DFT results

Crystal & Symmetry & System & Functional & Energy of substitution [eV] \\
\hline
rhodium silicide (Rh$_{3}$Si$_{2}$) & P-3m1 & point defect Pt$_{\mathrm{Rh}}$ (12-fold site), 1/18 substitution & PET-OMat-S (machine-learned potential) & 0.3 \\